With DFT-PBE, we obtain for K₃Na₂AlO₄ (P4₂/nnm, No. 134) a calculated energy band gap of 2.01 eV.
Calculations on Th₃O₄NF (P3m1, No. 156) with DFT-HSE06 yield a calculated lowest direct bandgap of 4.43 eV, a density ρ of 9.90 g/cm³ and an energy relative to competing phases of 29 meV/atom.
Calculations on the Cl/Si₃Ge₁/NC slab (ε = +1%, p_s = 2.45×10¹³ cm⁻²) with Quantum ESPRESSO (PBE, charged gate) yield a Stark-induced change in the band gap of -129 meV.
With PBE bands corrected to HSE06 with PBE electron-phonon scattering, in energy-diffusion and device equations, we obtain for a 4H-C layer with a thickness of 10 µm and a doping concentration of 2×10¹⁵ cm⁻³ a breakdown voltage V_B of 2650 V.
With VASP (PBEsol), we obtain for GaSb with 10^17.5 zinc dopant atoms per cubic centimetre, synthesized at 425 °C with the anion share set to 0.7 a log10 hole carrier concentration (cm-3) of 18.63, a log₁₀ solid solubility (cm⁻³) of 20.56 and a supersaturation of the dopant of -0.874 eV.
Calculations on ZrTa2WC4 (Cmmm) with DFT-r2SCAN yield a density ρ of 12.59 g/cm³, an energy relative to competing phases of 86 meV/atom, a crystal binding energy relative to isolated atoms of 8.08 eV atom⁻¹ and a DOS(E_F) of 0.30 per eV per atom.
With Quantum ESPRESSO (PBE, equivalent core), we obtain for the dimer-reconstructed HO–Si(NH)–O–Si–SH surface (strain: +1.5%) an O 1s chemical shift of 0.11 eV and a shift in 2p binding energy of the Si atom on the right of 1.52 eV.
With r²SCAN+rVV10, we obtain for LiPO₃ (Ama2, No. 40) a density ρ of 2.08 g/cm³ and a crystal binding energy relative to isolated atoms of 5.20 eV atom⁻¹. As measured, LiPO3 (monoclinic, P2/c) has a density of 2.461 g/cm³.
With r²SCAN+rVV10, we obtain for the (11-20) surface of CsRbPtGe (P3m1) a specific surface energy of 0.38 J/m².
With DFT-r2SCAN, we obtain for scheelite-type CaMoO₄ (I4₁/a, No. 88) a magnetic moment of 0.00 μ_B/atom.
Calculations on Ba₂Pd (Fm3̄m, No. 225) with r²SCAN+rVV10 yield a volume per atom of 37.9 Å³/atom.
With r²SCAN+rVV10, we obtain for Rb2Sr6Pd (P-3m1) a volume per atom of 55.0 Å³/atom.
Calculations on OsB (P63/mmc) with DFT-PBE yield a volume per atom of 10.5 Å³/atom.
Calculations on RbCu₂Si (R3̄m, No. 166) with r²SCAN+rVV10 yield a magnetic moment of 0.00 μ_B/atom.
Calculations on TlGaSiTe₄ (I4̄, No. 82) with DFT-r2SCAN yield an E_f of -0.27 eV atom⁻¹.
Calculations on NiFe2As2Te4 (P21/c) with DFT-HSE06 yield a calculated lowest direct bandgap of 0.74 eV.
With DFT-PBE, we obtain for B2 YAu (Pm-3m) an E_f of -0.88 eV atom⁻¹.
With r²SCAN+rVV10, we obtain for a (110)-oriented surface of ThTe (Pm3̄m, No. 221) a specific surface energy of 1.10 J/m².
With DFT-r2SCAN, we obtain for Co2FeSi (Fm-3m) a volume per atom of 11.0 Å³/atom.
With DFT-r2SCAN, we obtain for NbRuAs (Ima2, No. 46) an E_f of -0.47 eV atom⁻¹.
Calculations on LiBaF3 (Pm-3m) with DFT-HSE06 yield a calculated lowest direct bandgap of 8.78 eV. Experimentally, it has a band gap of 9.8 eV.
Calculations on the (001) surface of LiOH (P4/nmm) with r²SCAN+rVV10 yield an ionization energy of 5.21 eV.
With DFT-PBE, we obtain for Au₃Cd (I4/mmm, No. 139) an E_f of -0.14 eV atom⁻¹.
With DFT-r2SCAN, we obtain for hexagonal CrSi₂ a magnetic moment of 0.00 μ_B/atom.